First-principles data

lanthanum niobium sulfide (LaNbS4) (C2/c, no. 15) was studied in r²SCAN+rVV10, where its formation energy equals -1.62 eV/atom. Within r²SCAN+rVV10, S5SiSr2Zn (P21/c, no. 14) is found to have a formation energy of -1.62 eV/atom. Within r²SCAN+rVV10, O5Pd2S (Cmce, no. 64) is found to have a formation energy of -0.90 eV/atom. aluminum bismuth antimonide (Al2BiSb) (P2, no. 3) was studied in r²SCAN+rVV10, where its formation energy equals -0.03 eV/atom. Within r²SCAN, barium strontium gold arsenide (BaSrAu2As2) (Pnnm, no. 58) is found to have a formation energy of -1.06 eV/atom. Within r²SCAN+U, ScCr2W2O3F9 (R32) is found to have a formation energy of -2.74 eV/atom. calcium yttrium phosphide (Ca2YP) (I4/mmm, no. 139) was studied in r²SCAN, where its formation energy equals -0.73 eV/atom. Cu3Ga2In3P2S6 (Cm, no. 8) was studied in r²SCAN+rVV10, where its formation energy equals -0.59 eV/atom. LiBH4 (Pnma) was studied in r²SCANh, where its formation energy equals -0.38 eV/atom. As measured, it has a formation enthalpy of -194 kJ/mol. iron aluminum germanide (FeAlGe2) (P-3m1, no. 164) was studied in r²SCAN, where its formation energy equals -0.06 eV/atom. I2N3ScZr2 (R3m, no. 160) was studied in r²SCAN+rVV10, where its formation energy equals -1.71 eV/atom. calcium copper oxide (CaCu2O3) (Pmmn, no. 59) was studied in r²SCAN+U, where its formation energy equals -1.62 eV/atom. C2Sr5Te (Cm, no. 8) was studied in r²SCAN, where its formation energy equals -0.52 eV/atom. Within r²SCAN, AuGaSiO5 (Aem2) is found to have a formation energy of -1.75 eV/atom. Ge3In2Sb2 (Pc, no. 7) was studied in HSE06+D3, where its formation energy equals 0.00 eV/atom. Within r²SCAN, Ba4Lu2O10 (P2/c, no. 13) is found to have a formation energy of -2.63 eV/atom. zinc zirconium sulfide (Zn2ZrS4) (R-3m, no. 166) was studied in r²SCAN+rVV10, where its formation energy equals -1.21 eV/atom. GeO4W (Pnna, no. 52) was studied in B3LYP, where its formation energy equals -1.95 eV/atom. CuHfTaTe5 (P21/m) was studied in r²SCAN+rVV10, where its formation energy equals -0.54 eV/atom. BiSbSe4 (C2/m, no. 12) was studied in r²SCAN+rVV10, where its formation energy equals -0.27 eV/atom. Within r²SCAN+U+rVV10, titanium tin oxide (TiSnO2) (P21/m, no. 11) is found to have a formation energy of -2.40 eV/atom. niobium chromium carbide (Nb3Cr3C) (Fd-3m, no. 227) was studied in r²SCAN, where its formation energy equals -0.11 eV/atom. B22C4Si3 (Cm, no. 8) was studied in r²SCAN, where its formation energy equals -0.03 eV/atom. Within r²SCAN+U+rVV10, yttrium bismuth nickel oxide (Y2BiNiO6) (P1, no. 1) is found to have a formation energy of -2.56 eV/atom.